First-principles data

Calculations on monoclinic Bi4 Ge1 Sn1 Te8 in C2/m, no. 12 with rVV10 yield a unit-cell edge length a of 28.15 angstrom, a unit-cell edge length b of 4.472 angstrom, a unit-cell parameter c of 7.761 angstrom, a ρ_calc of 6.993 g/cc, an average nearest-neighbor distance of 3.110 angstrom and an interaxial angle β in the conventional cell of 95.38 degrees.
Calculations on the (11-20) surface of InGa2PAs2 in P3m1 (10.3 Å film) with PBE yield an E_surf of 0.47 J/m^2.
Calculations on a 2D form of monoclinic Bi1 Sb2 Sc1 Te6 in Cm, no. 8 (2 monolayers) with r2SCAN+rVV10 (remark: doubtful) yield an electron affinity (EA) of 5.19 eV.
Calculations on monoclinic Br2 Cl3 Na5 in C2/m, no. 12 with MACE-MPA-0+D3(BJ) (machine-learned potential) yield a wavenumber of the lowest-lying optical phonon at the Brillouin zone centre (negative if imaginary) of 73.60 cm⁻¹.
With PBEsol, we obtain for a (010) slab of orthorhombic Mg3 S1 Se2 in Cmc21, no. 36 (10.8 Å slab) an E_surf of 0.50 J/m^2.
Calculations on arsenic replacing selenium (As(Se)) (next to 2 Ge and 1 Sn) in monoclinic Ge1 Se4 Sn1 in P2/m, no. 10 (substituted fraction x = 1/16) with LDA yield a DOS within ~0.4 eV of E_F of 0.332 states/eV per atom.
Calculations on a 2D form of monoclinic Cd1 P2 S6 Zn1 in C2, no. 5 (2 monolayers) with LDA yield an electron affinity (EA) of 4.38 eV.
Calculations on a (010) slab of monoclinic B3 N2 P1 in Cm, no. 8 (4.0 Å slab) with MACE-MPA-0 (machine-learned potential) (remark: doubtful) yield an E_surf of 1.77 J/m^2.
With WC, we obtain for rhombohedral S6 Se1 Sn4 Te1 in R3m, no. 160 (remark: doubtful: it includes the strain energy of another functional's geometry) an enthalpy of mixing ΔH_mix from the R-3m end members Sn2S3Se and Sn2S3Te of 3.313 meV per atom.
With HSE06@PBE, we obtain for a (11-20) slab of rhombohedral Mg2 S1 Se1 in R3m, no. 160 (6.2 Å slab) a calculated min. direct gap of 3.675 eV.
With PBEsol, we obtain for zirconium replacing titanium (Zr(Ti)) in tetragonal As2 Li5 N1 Ti1 in P4/mmm, no. 123 (substituted fraction x = 1/4) a DOS within ~0.4 eV of E_F of 0.168 states/eV per atom.
With SevenNet-0 (machine-learned potential), we obtain for orthorhombic Mo1 Re1 W2 in Ama2, no. 40 a mean atomic volume of 16.0 Å3/atom.